Relaxed structures from a DFT study of the gas-phase ligand exchange WOF4 + SiH3N(CH3)2 → WO(N(CH3)2)F3 + SiH3F

They can include metastable forms and fragments. Learned potentials proposed many of the starting structures.

The reactants' complex (2 C, 4 F, 9 H, 1 N, 1 O, 1 Si and 1 W atoms, singlet), relaxed in ωB97X-D3(BJ):
19
pbc="F F F"
W -0.94 -1.283 1.325
F 0.829 -1.53 1.863
F -2.425 -0.7 0.358
F -0.589 -2.462 -0.087
F -1 0.292 2.324
O -1.7 -2.323 2.398
C 1.371 0.863 0.461
H 1.093 1.311 1.425
H 2.108 0.072 0.644
H 1.824 1.641 -0.177
N 0.164 0.295 -0.192
C -0.762 1.406 -0.527
H -0.246 2.168 -1.137
H -1.626 1.024 -1.083
H -1.124 1.878 0.397
Si 0.651 -0.533 -1.699
H 1.625 -1.591 -1.367
H 1.308 0.502 -2.544
H -0.56 -1.031 -2.381
